Calculated properties

DFT-r2SCAN gives Mg2SnF6 [P-31m] a K0 of 75 GPa. r2SCAN+rVV10 predicts that CuAlTeSe [Cc] has a mean linear thermal expansion coefficient at room temperature within the full quasi-harmonic approximation (r2SCAN) of 8.7 ppm/K and an absolute ratio of negative- to positive-Grüneisen mode contributions to thermal expansion at room temperature, calculated with r²SCAN of 10 %. r2SCAN+rVV10 gives NbRh [P4/mmm] an enthalpy of formation of -0.5 eV/atom. DFT-r2SCAN gives Sc5PS4 [Immm] an enthalpy of formation of -2.1 eV/atom. derived from AFQMC on cohesion (with the RPA's size correction) gives MgCN2 (magnesium cyanamide) [R-3m] a correlation component E_coh^corr of the cohesive energy of 2.03 eV/atom. r2SCAN+U predicts that CaCo2O4 [I41/a] has a D_calc of 4.76 g/cc and an energy relative to competing phases of 103 meV/atom. DFT-r2SCAN predicts that Sc3Co2Ge3 [Cmcm] has a K0 of 115 GPa. DFT-r2SCAN predicts that a RbAlP(01-14) slab [P-3m1] has an E_vac − EF of 2.2 eV. r2SCAN+U predicts that FeO [C2/c] has a K0 of 165 GPa. When FeO (cubic wustite, Fm-3m) is measured, the bulk modulus is 155 GPa (single crystal, 298 K, adiabatic, nonstoichiometric Fe_xO, ultrasonic). DFT-r2SCAN gives Sc9Ga3O2 [P-3m1] a net spin moment of 0.3 μ_B/atom. DFT-r2SCAN gives NbSi [Cmcm] a K0 of 196 GPa. diffusion Monte Carlo on cohesion (with LDA's fixed nodes, against r2SCAN+rVV10) predicts that rock-salt SrTe [Fm-3m] has a change in cohesive energy on going from DFT to diffusion QMC of -0.18 eV/atom.